Calculated properties

formula & symmetry & theory & remark & E$_{mix}$ (ref. Sr$_2$Ca$_4$TeSe$_5$ and Sr$_2$Ca$_4$TeS$_5$, both C2) [meV per atom] \\
\hline
Sr$_2$Ca$_4$TeSe$_2$S$_3$ & C2 & optB86b-vdW & doubtful: it includes the strain energy of another functional's geometry & 5.815 \\